{"compound": "BiSc4N2S", "space_group": "P-6m2", "method": "r²SCAN", "lightness (L*)": 76, "a* value": 3, "b* value": 17, "metric chroma C*ab": 17}
{"compound": "Ga2Al2GeO8", "space_group": "C2/m", "method": "r2SCAN shifted to the HSE06 gap", "photon energy hν at the 1 per micron onset of direct absorption [eV]": 5.48, "calculated optical absorption onset relative to Eg [eV]": 0.51, "photon energy hν at the 10 per micron onset of direct absorption [eV]": 6.18, "direct optical absorption coefficient α at λ = 589 nm [per μm]": 0.00, "limiting efficiency of a 0.5-micrometre-thick solar cell based on the direct absorption spectrum [%]": 0.0}
{"compound": "BaMnWO6", "space_group": "P312", "method": "r2SCAN+U shifted to the HSE06 gap", "ordinary-ray index of refraction at a wavelength of 589 nm": 2.22, "refractive index along the c axis at 589 nm": 2.07}
{"compound": "MgZr3Ni8", "space_group": "R3m", "method": "r²SCAN", "mean Bader charge on magnesium atoms [e]": 1.55, "mean Bader charge on zirconium atoms [e]": 1.46, "mean Bader charge on nickel atoms [e]": -0.74}